Simulation summary

| Crystal | Case | Theory | Remark | Result |
|---|---|---|---|---|
| cleavage of hydrogen from surface-bound CH3CHCH, with CH3CCH and H both staying adsorbed, on Ni2Al3(10-11) terminated by aluminum | - | RPBE//rev-vdW-DF2 | not checked against measurements | energy change of the surface reaction, each species adsorbed on its own -0.29 eV |
| amorphous ternary oxide containing gallium and zinc in a mole ratio of 5 to 1 | O atom (neighbours Ga at 1.86 Å (which has 4 O), Ga at 1.93 Å (3 O), Ga at 1.94 Å (5 O); 2.71 Å from the defect) at an O vacancy holding one H (charge 0; as H on metal; the missing O was bonded to 2 Ga and 1 Zn; nearest metals Ga at 1.6 Å, Zn at 2.1 Å, Ga at 2.8 Å, Ga at 3.1 Å and Ga at 3.2 Å) | LAK on r²SCAN geometries | not checked against measurements; a learned potential made the glass; this form is never the stable one in HSE06 | contact hyperfine parameter for O-17 -104 MHz; ¹⁷O HFC tensor principal value of least magnitude -92.0 MHz; intermediate-magnitude principal component of the oxygen-17 hyperfine interaction -92.0 MHz; largest-magnitude principal value of the ¹⁷O hyperfine tensor -128 MHz |
| hydroxylated monoclinic HfO2(-111), with 2.3 terminal OH and 2.3 bridging OH per nm² | reaction O-H* + FeCp2 → O-Fe(C5H5)* + CpH (first ligand exchange), 1.31 nm² cell | rev-vdW-DF2//r²SCAN+rVV10 | r2SCAN+rVV10 missed its lab check on barriers; a spin crossing wasn't calculated; its electronic state is in doubt; the path was followed in a higher electronic state | forward reaction barrier from the adsorbed state 2.43 eV; ΔE‡ measured from the infinitely separated reactants 1.76 eV; reverse reaction barrier relative to the adsorbed product state 0.52 eV; energetic span δE, max(E_j − E_i) with state j after state i, desorption included 2.43 eV |
| α-aluminum oxide | complex of a Ca substitutional on Al and a Mg substitutional on Al, charge -1, spin 1/2, about C1 symmetry, nucleus: Mg with 6 O at 1.91 to 2.21 Å, part of the defect, 1.99 Å from the atom with the most spin | HSE06 | - | e²qQ/h for ²⁵Mg 7.25 MHz; nuclear quadrupole coupling asymmetry η 0.88; Voronoi spin population of the atom -0.004 electrons; s-orbital spin population in the atom's PAW sphere -0.002 electrons; l = 1 component of the spin population in the atom's PAW sphere -0.002 electrons |